[DFT (PBEsol)] GaInPSb (Cm, no. 8), -1.6% [001] uniaxial strain: longest center-to-vertex distance in the Sb coordination polyhedron = 2.863 Å, mean strain normal to the load axis = 0.551 %
[DFT (PBE)] AgLi2Sb (Cmcm, no. 63), (001)-plane biaxial strain: +2.4%: longest center-to-vertex distance in the Sb coordination polyhedron = 3.127 Å, out-of-plane strain normal to (001) = -1.113 %
[DFT (PBE)] ZnMnSb2O7 (C2, no. 5), +1.6% [010] uniaxial strain: longest center-to-vertex distance in the Sb coordination polyhedron = 2.086 Å, mean strain normal to the load axis = -0.504 %
[DFT (PBE)] Ag3Sb (Pmmn), +2% biaxial strain in the (010) plane: longest center-to-vertex distance in the Sb coordination polyhedron = 3.180 Å, out-of-plane strain normal to (010) = -2.039 %
[DFT (PBE)] LiSbO2 (Pmma, no. 51): longest center-to-vertex distance in the Sb coordination polyhedron = 2.222 Å
[DFT (PBE)] AuAg8In2Sb (Amm2), +0.8% biaxial strain in the (001) plane: longest center-to-vertex distance in the Sb coordination polyhedron = 3.259 Å, out-of-plane strain normal to (001) = -0.996 %